compound; space group; case; method; calculated largest eigenvalue gap in the neighborhood of the Fermi level [eV]; calculated occupied-unoccupied gap [eV]
CaHgO2; P63/mmc, no. 194; Sc_Ca, 1 in 8; DFT (PBEsol); 2.156; 0.000